Na2Se4SnSr (Fmm2); r2SCAN; optical dielectric constant calculated with r2SCAN 5.57
BrFHg (Pmmn); r2SCAN; optical dielectric constant calculated with r2SCAN 4.03
Cs2O3Po (P2_1/c); r2SCAN; optical dielectric constant calculated with r2SCAN 3.17
Zn2GeSiAs4 (P2221); r2SCAN; optical dielectric constant calculated with r2SCAN 12.00
ramsdellite O2Ti (Pnma); r2SCAN; optical dielectric constant calculated with r2SCAN 5.73; vs lab value: O2Ti (rutile, P42/mnm): electronic permittivity 7.3 (square of refractive index)
Zn2SeCl2 (I-4m2); r2SCAN; optical dielectric constant calculated with r2SCAN 4.01
BBa3O7P (P6_3mc); r2SCAN; optical dielectric constant calculated with r2SCAN 2.99
H6InO6P3 (R-3); r2SCAN; optical dielectric constant calculated with r2SCAN 2.68
Ca2O10RbTa3 (P4/mmm); r2SCAN; optical dielectric constant calculated with r2SCAN 3.84
SbOCl (C2/m); r2SCAN; optical dielectric constant calculated with r2SCAN 4.34
tetragonal O4ReTl; r2SCAN; optical dielectric constant calculated with r2SCAN 3.77
BiNbO4 (C2/c); r2SCAN; optical dielectric constant calculated with r2SCAN 6.13
O4TaTl3 (P6_3); r2SCAN; optical dielectric constant calculated with r2SCAN 4.93
AgBiC2O6 (R-3); r2SCAN; optical dielectric constant calculated with r2SCAN 3.76
LiNbO3-type O3TiZn (R3c); r2SCAN; optical dielectric constant calculated with r2SCAN 5.53
Ba(ClO2)2 (C2/m); r2SCAN; optical dielectric constant calculated with r2SCAN 2.96
BaCu2S2 (Pnma); r2SCAN; optical dielectric constant calculated with r2SCAN 7.96
Al2HgTe4 (I-42m); r2SCAN; optical dielectric constant calculated with r2SCAN 8.44
paraelectric Bi2O9PbTa2; r2SCAN; optical dielectric constant calculated with r2SCAN 6.02
BeTe (P6_3mc); r2SCAN; optical dielectric constant calculated with r2SCAN 6.88; vs lab value: BeTe (zinc blende, F-43m): electronic permittivity 7 (298 K, infrared reflection)
BaH6KSc (F-43m); r2SCAN; optical dielectric constant calculated with r2SCAN 3.49
TlLaCd3Se5 (R3m); r2SCAN; optical dielectric constant calculated with r2SCAN 6.85
BaPbS2 (Pm); r2SCAN; optical dielectric constant calculated with r2SCAN 7.12
Cd2S4Si (I-42m); r2SCAN; optical dielectric constant calculated with r2SCAN 4.91
C2N2S2Zn (Fdd2); r2SCAN; optical dielectric constant calculated with r2SCAN 2.38
Cs2I4Mg (I4/mmm); r2SCAN; optical dielectric constant calculated with r2SCAN 3.25
As2Cu3K3 (R-3m); r2SCAN; optical dielectric constant calculated with r2SCAN 7.26
ClCsF (I4/mmm); r2SCAN; optical dielectric constant calculated with r2SCAN 2.63
I2Pb (P-62m); r2SCAN; optical dielectric constant calculated with r2SCAN 8.43; vs lab value: I2Pb (2H, P-3m1): electronic permittivity 6.1 (in the basal plane)
N3NbO2Ti2 (Cmcm); r2SCAN; optical dielectric constant calculated with r2SCAN 9.30
LaI3 (P63/m); r2SCAN; optical dielectric constant calculated with r2SCAN 5.19
Li2O4PbSi (Pmn2_1); r2SCAN; optical dielectric constant calculated with r2SCAN 3.82